{"formula": "NaLu₂TaO₆", "sg": "P2₁, monoclinic", "xc": "r²SCAN+rVV10", "enthalpy of formation [eV atom⁻¹]": -3.43}
{"formula": "Ta₄WC₅", "sg": "I4/m, tetragonal", "xc": "GGA-PBE", "enthalpy of formation [eV atom⁻¹]": -0.42}
{"formula": "Ti₂PS", "sg": "P6₃/mmc, hexagonal", "xc": "GGA-PBE", "enthalpy of formation [eV atom⁻¹]": -1.31}
{"formula": "BaIBr", "sg": "Pnma, orthorhombic", "xc": "r²SCAN", "enthalpy of formation [eV atom⁻¹]": -2.36}
{"formula": "WCoSi", "sg": "Ama2, orthorhombic", "xc": "r²SCAN", "enthalpy of formation [eV atom⁻¹]": -0.34}
{"formula": "CsAl(CN₂)₂", "sg": "I4/mcm, tetragonal", "xc": "r²SCAN+rVV10", "enthalpy of formation [eV atom⁻¹]": -0.63}
{"formula": "Na3NiFe5F18", "sg": "P321", "xc": "r²SCAN+U", "enthalpy of formation [eV atom⁻¹]": -2.67}
{"formula": "KCaBi", "sg": "P4/nmm, tetragonal", "xc": "HSE", "enthalpy of formation [eV atom⁻¹]": -0.81}
{"formula": "Li4MnH6", "sg": "Im-3m", "xc": "r²SCAN", "enthalpy of formation [eV atom⁻¹]": -0.31}
{"formula": "Ni₂SeS", "sg": "P6̄m2, hexagonal", "xc": "GGA-PBE", "enthalpy of formation [eV atom⁻¹]": -0.24}
{"formula": "Ta2Fe3Co3", "sg": "P-4m2", "xc": "r²SCAN", "enthalpy of formation [eV atom⁻¹]": -0.13}
{"formula": "Li₂Ba₂BeSi₅O₁₄", "sg": "Cc, monoclinic", "xc": "r²SCAN", "enthalpy of formation [eV atom⁻¹]": -3.04}
{"formula": "CrOF", "sg": "P2₁/c, monoclinic", "xc": "r²SCAN+U", "enthalpy of formation [eV atom⁻¹]": -2.62}
{"formula": "Sr₂NiFeO₆", "sg": "I4/mmm, tetragonal", "xc": "r²SCAN", "enthalpy of formation [eV atom⁻¹]": -2.05}
{"formula": "LiCuNbO₄", "sg": "C2/c, monoclinic", "xc": "r²SCAN", "enthalpy of formation [eV atom⁻¹]": -2.13}
{"formula": "BePO₃F", "sg": "P1, triclinic", "xc": "r²SCAN", "enthalpy of formation [eV atom⁻¹]": -2.71}
{"formula": "Hf₃Ni₃Zn₃H₂", "sg": "P6̄2m, hexagonal", "xc": "r²SCAN", "enthalpy of formation [eV atom⁻¹]": -0.43}
{"formula": "Cs₂V₂HF₅", "sg": "Amm2, orthorhombic", "xc": "HSE", "enthalpy of formation [eV atom⁻¹]": -2.65}
{"formula": "V₅Ga₃", "sg": "I4/mcm, tetragonal", "xc": "GGA-PBE", "enthalpy of formation [eV atom⁻¹]": -0.20}
{"formula": "La₂Y₄NiAl₂", "sg": "Immm, orthorhombic", "xc": "r²SCAN", "enthalpy of formation [eV atom⁻¹]": -0.25}
{"formula": "monoclinic Cu₂SiS₃", "xc": "r²SCANh", "enthalpy of formation [eV atom⁻¹]": -0.60}
{"formula": "Ba₂SrWO₆", "sg": "I4/m, tetragonal", "xc": "r²SCANh", "enthalpy of formation [eV atom⁻¹]": -2.98}
{"formula": "TlCaF₃", "sg": "R3c, rhombohedral", "xc": "HSE", "enthalpy of formation [eV atom⁻¹]": -3.12}
{"formula": "Cs₃Li₂Mn₃Se₆", "sg": "F222, orthorhombic", "xc": "r²SCAN", "enthalpy of formation [eV atom⁻¹]": -1.23}